{"formula": "monoclinic HfO2(010) sandwiched between TiN(001) electrodes with an excess of 7.5 O atoms/nm²", "case": "Hf atom (bonded to 7 O at 2.01 to 2.81 Å; 3.1 Å into the monoclinic HfO2(010) from the electrode's outer plane) in a stack", "xc": "LAK ΔSCF on r2SCAN geometries", "remark": "atoms' shifts narrowly missed their lab check; one small model of the interface; the shift's zero is unsure by a few tenths of an eV; the frozen core made Hf's shifts 21% too large in test molecules", "core-level Hf 4f binding-energy shift (relative to the mean line 3 to 5.5 Å from the metal in the monoclinic HfO2(010)) [eV]": -0.07}
{"formula": "gaseous TeO2", "case": "name: tellurium dioxide", "xc": "PBE0-D3(BJ)//ωB97X-D3(BJ)", "remark": "not checked against measurements", "vertical ionization energy [eV]": 10.92, "adiabatic ionization energy [eV]": 10.65, "vertical electron affinity [eV]": 2.11, "anion vertical detachment energy [eV]": 2.38}
{"formula": "antipolar orthorhombic (Pbca) HfO2 doped with 6.25 cat.% Sn", "case": "cell and ions relaxed to zero stress, single Hf30Sn2O64 SQS cell", "xc": "HSE06 on r2SCAN+rVV10 geometries", "remark": "not checked against measurements", "energy relative to the polar Pca21 phase [meV per formula unit]": -11.1}
{"formula": "the gas-phase dissociative electron attachment e⁻ + GaMeF2 → GaF2 + CH3⁻", "xc": "CCSD(T)//ωB97X-D3(BJ)", "remark": "not checked against measurements", "thermochemical threshold energy at 0 K [eV]": 3.32}
{"formula": "bcc W(110) under a thin melt-quenched TaN layer", "case": "layer of 44 atoms per nm², mean of 2 samples, 114 Å² surface cell", "xc": "r2SCAN", "remark": "a learned potential made the layer", "mean W-N bond length between added atoms and the substrate [Å]": 2.14, "mean W-Ta bond length between added atoms and the substrate [Å]": 3.01}
{"formula": "Si dangling bond back-bonded to three N atoms near the interface of Si3N4 on the polar faces of GaN", "case": "5.1 Å into the amorphous Si3N4 from interface 2, the N face, (000-1), of GaN against Si3N4, total charge 0, reaction: Si-H + H′2 → Si-H′ + HH′", "xc": "r2SCAN + transition-state theory with a kT/h prefactor", "remark": "one path at one site in one model; a route with other bond changes is lower; not checked against measurements", "log10 of the zero-point-corrected forward rate per second (at 125 °C)": -20.1, "log10 of the zero-point-corrected forward rate per second (at 400 °C)": -6.4, "log10 of the zero-point-corrected reverse rate per second (at 125 °C)": -20.1, "log10 of the zero-point-corrected reverse rate per second (at 400 °C)": -6.4}
{"formula": "3C-silicon carbide", "sg": "F-43m", "case": "As_i center, +1 charge state with 2 unpaired e⁻, excluding scattering by free carriers", "xc": "HSE06 (partly with r2SCAN force constants) + T-matrix and Boltzmann transport", "remark": "the same calculation in r2SCAN missed its lab check on dopants that give free carriers; the defect's scattering is probably a little low; leaves out scattering by the defect's spin or reorientation; may not be converged in the phonon mesh; rough, as a distortion around the defect is nearly unstable", "threshold defect concentration (lowering the lattice thermal conductivity at 300 K by 10%) [cm⁻³]": 9.9e+17, "threshold defect concentration (lowering the lattice thermal conductivity at 300 K by 50%) [cm⁻³]": 2.2e+19}
{"formula": "Ag at the Σ5 (210)[001] symmetric tilt grain boundary in fcc Rh", "case": "one solute atom per 0.81 nm²", "xc": "r2SCAN", "remark": "not checked against measurements; the host has moments that may be an artifact", "free-surface segregation energy from a substitutional site in bulk Rh (negative if bound) (solute at its most stable site on either fracture surface) [eV]": -1.69}
{"formula": "zinc-blende SiGe", "sg": "F-43m", "case": "B_Si-V_Si, an ordered alloy, charge -1, spin 1, about Cs symmetry, nucleus: B with 4 Ge at 2.08 to 2.19 Å, part of the defect, 5.89 Å from the atom with the most spin", "xc": "DD-PBE0 on HSE06 geometries", "isotropic ¹¹B hyperfine coupling a [MHz]": 0.42, "axial ¹¹B hyperfine coupling b (A∥ = a + 2b) [MHz]": 0.37, "quadrupole coupling eQVzz/h of ¹¹B [MHz]": 0.52, "net spin on the atom (in its Voronoi cell) [electrons]": 0.008}
{"formula": "cubic yttrium oxide", "sg": "Ia-3", "case": "Pd_i center, each chemical potential set to the energy per atom of the pure element", "xc": "r2SCAN with HSE06 band edges", "remark": "a lower state may be missing; not checked against measurements", "formation energy with Fermi level in mid gap [eV]": 3.66, "most stable charge with Fermi level in mid gap [e]": 1}
{"formula": "the gas-phase reaction PH3 + H2O → PH2(OH) + H2", "xc": "CCSD(T)//PBE0-D3(BJ)", "remark": "not checked against measurements; the barrier from the reactants' complex may be much higher", "activation enthalpy at 298 K (one step, from separated reactants) [kJ/mol]": 284.8}
{"formula": "TiAl3 (titanium trialuminide)", "sg": "I4/mmm", "case": "vacancy-mediated migration of indium, Al-substitutional, in a pair with V_Al, rich limits at Δμ_i = 0 or zero vacancy formation energy, whichever is reached first, without other compounds", "xc": "optB86b-vdW on r2SCAN geometries", "remark": "the same calculation in r2SCAN missed its lab check; an upper bound; diffusion in real samples may be far faster", "activation energy of diffusion with equilibrium vacancies (Ti-rich) [eV]": 2.47, "activation energy of diffusion with equilibrium vacancies (Al-rich) [eV]": 3.01}
{"formula": "clean TiN(100) surface", "case": "MoO2Cl2 adsorbed on a full inhibitor layer of benzotriazole (bound by benzotriazole → C6H4N3* + ½ H2; 5.0 per nm²), 1.78 nm² surface unit cell", "xc": "r2SCAN+rVV10", "remark": "its electronic state is in doubt", "shortest distance from the molecule's O to an inhibitor's H [Å]": 2.50, "height of the precursor's Mo above the undisturbed layer's top heavy atom [Å]": 2.9, "net Bader charge of the adsorbed molecule [e]": -0.27}
{"formula": "the gas-phase dissociative ionization e⁻ + GaMePh → GaMe⁺ + Ph + 2 e⁻", "xc": "B2GP-PLYP-D3(BJ)//ωB97X-D3(BJ)", "remark": "not checked against measurements", "thermochemical threshold energy at 0 K [eV]": 9.73}
{"formula": "elementary step CH3CHC* + * → CH2CHC* + H* on TaSi2(10-12) with Si termination", "xc": "rev-vdW-DF2", "remark": "this method missed its lab check", "activation barrier from the adsorbed reactant [eV]": 1.00}
{"formula": "clean Ru(0001)", "case": "reacted SiH2(NHtBu)2 (split into C8H21N2Si (on Ru) and H (on Ru)), areal coverage of 0.63 per square nanometer", "xc": "r2SCAN on r2SCAN+rVV10 geometries", "remark": "other products may be lower", "work function with the adsorbate [eV]": 4.01}
{"formula": "amorphous Al2O3 with 7.2 OH per nm²", "case": "MoO2Cl2 adsorbed on a full inhibitor layer of phenol (bound by phenol + OH* → C6H5O* + H2O; 3.6 per nm²), less one molecule per cell,, 1.11 nm² cell, gas at 10 Pa", "xc": "transition-state theory on rev-vdW-DF2//r2SCAN+rVV10", "remark": "not checked against measurements; one patch of a glass that a learned potential made; the slab has a lower form; with estimated vibrations", "log10 of the equilibrium fractional coverage by the intact molecule, ignoring reactions (400 °C)": -6.2}
{"formula": "bromellite (beryllium oxide)", "case": "F_O center", "xc": "r2SCAN", "remark": "may be far off, from a poor partition", "Bader charge of the F atom (defect charge +1) [e]": -0.94, "Bader charge of the F atom (defect charge -1) [e]": -1.01}
{"formula": "W native oxide, modeled as a-WO3 with 4.1 OH/nm²", "case": "Hf(NO3)4 adsorbed, 1.46 nm² surface unit cell", "xc": "ωB97M-V//r2SCAN+rVV10", "remark": "not checked against measurements; one patch of a glass that a learned potential made", "molecular adsorption energy (negative if bound) [eV]": -1.46}
{"formula": "Sn on In's site with added H near the interface of amorphous Al2O3 on amorphous In3GaZn2O8", "case": "2.4 Å into the amorphous In3GaZn2O8 from interface 1", "xc": "r2SCAN", "remark": "one site in one model; this method missed its lab check", "O-H bond length (charge state +2) [Å]": 0.972, "harmonic O-H stretch wavenumber (charge state +2) [cm-1]": 3648, "anharmonic O-H stretch wavenumber (charge state +2) [cm-1]": 3462, "harmonic O-D stretch wavenumber (charge state +2) [cm-1]": 2656, "anharmonic O-D stretch wavenumber (charge state +2) [cm-1]": 2557}
{"formula": "the reaction N(CH3)2* → CH3NCH2* + H* on Si-terminated NbSi2(10-12)", "xc": "harmonic transition-state theory on RPBE//rev-vdW-DF2", "log10 of the forward rate constant in s⁻¹ (200 °C)": -1.1, "log10 of the forward rate constant in s⁻¹ (300 °C)": 1.4, "log10 of the forward rate constant in s⁻¹ (400 °C)": 3.1, "log10 of the backward rate constant in s⁻¹ (300 °C, per site at unit coverages)": 3.9}
{"formula": "asymmetric 27.8° grain boundary (2 -8 7)/(-10 4 1) (Σ13) in L12 Ni3Si", "xc": "LAK + Landauer transport", "remark": "the same calculation in r2SCAN missed its lab check on pure metals' clean boundaries; may depend on the cell's size", "specific resistance [fΩ m²]": 6.48, "mean electron reflection probability (incident from the (2 -8 7) grain) [%]": 69.5, "mean electron reflection probability (incident from the (-10 4 1) grain) [%]": 68.4, "Landauer conductance per area [×10¹⁵ S/m²]": 0.1064}
{"formula": "isolated neutral He–Au diatomic system", "case": "lowest state found, impact parameter b = 0, vs. E_cm", "xc": "scalar-relativistic LDA", "remark": "not checked against measurements", "distance of closest approach (at 1000 eV) [Å]": 0.3053, "distance of closest approach (at 3000 eV) [Å]": 0.1864}
{"formula": "Mo(CO)6 on 1 ML H-capped Si(111) (one H atop each top Si)", "case": "non-dissociative adsorption, θ = 0.87 nm⁻²", "xc": "r2SCAN+rVV10", "deformation energy of the surface [eV]": 0.00, "deformation energy of the adsorbate [eV]": 0.00, "interaction energy of the deformed adsorbate and surface [eV]": -0.28, "nonlocal dispersion term of the adsorption energy [eV]": -0.26}
{"formula": "amorphous In-Ga-Zn-O (In:Ga:Zn = 4:2:3)", "case": "O atom (bonded to 2 In and 1 Zn at 1.89 to 2.07 Å), pristine, quenched model 3", "xc": "LAK on r2SCAN geometries", "remark": "such values missed their lab check; a learned potential made the glass", "quadrupole coupling C_Q of ¹⁷O [MHz]": 4.89}
{"formula": "the reaction MoO2(NH2)Br* → MoO2Br* + NH2* on Mo/N-terminated β-Mo2N(001)", "xc": "harmonic transition-state theory on optB88-vdW//rev-vdW-DF2", "remark": "the same calculation in rev-vdW-DF2 missed its lab check on barriers", "log10 of the forward rate constant in s⁻¹ (200 °C)": 3.9, "log10 of the forward rate constant in s⁻¹ (300 °C)": 5.6, "log10 of the forward rate constant in s⁻¹ (400 °C)": 6.7, "log10 of the backward rate constant in s⁻¹ (300 °C, per site at unit coverages)": 11.7}
{"formula": "reaction C6H6* → cyclo[CCHCHCHCHCH]* + H* on Al-terminated γ-TiAl(110)", "xc": "harmonic transition-state theory on RPBE//rev-vdW-DF2", "log10 of the backward rate constant in s⁻¹ (300 °C, per site at unit coverages)": 4.5, "log10 of the reaction probability per collision from the gas (300 °C)": -15.5}
{"formula": "gaseous Ru(NH2)", "case": "name: amidoruthenium", "xc": "ωB97M-V//ωB97X-D3(BJ)", "remark": "a ground state's spin is unsure; spin-contaminated", "change in the anion's energy on relaxing from the neutral's geometry [eV]": -0.04}
{"formula": "reaction Ni(tmeda)Cl2(g) + 3 SiH2Cl2(g) → NiSi2(s) + tmeda(g) + SiCl2(g) + 6 HCl(g)", "case": "tmeda: tetramethylethylenediamine", "xc": "rev-vdW-DF2", "remark": "this method missed its lab check, putting depositions too far uphill", "electronic reaction energy [eV]": 3.78, "reaction free energy with each gas at 1 bar (200 °C) [eV]": 0.89, "reaction free energy with each gas at 1 bar (300 °C) [eV]": 0.34, "reaction free energy with each gas at 1 bar (400 °C) [eV]": -0.22}
{"formula": "H interstitial in a metal–insulator–metal stack of amorphous HfO2 with Pt(111) electrodes", "case": "at a depth of 3.0 Å into the electrode from interface 1, 9.9×10¹³ cm⁻²", "xc": "LAK", "remark": "one site in one model; run without spin; only its sign was checked against measurements", "shift of the electron barrier (positive if the effective work function rises) [eV]": 0.02}
{"formula": "α-cristobalite SiO2(101) slab terminated by 2.4 Me3SiO and 2.4 OH groups per nm² of surface", "case": "C atom (in C2H4O2; bonded to 3 H and C) of reacted acetic acid (turned into C3H7O2 (with CH3 from the slab, on Si)), areal coverage of 0.61 per square nanometer", "xc": "r2SCAN on r2SCAN+rVV10 geometries", "remark": "one of several forms of this termination; other products may be lower", "Bader charge of C (ground state) [e]": 0.00, "Bader charge of C (with the core hole, counting its charge) [e]": -1.09, "adsorbate's gain of Bader electrons with the core hole (which overstates the charge transfer)": 0.25}
{"formula": "gaseous PbO⁻", "case": "doublet, anion of: lead monoxide", "xc": "ωB97X-D3(BJ)", "Pb-O distance [Å]": 1.956}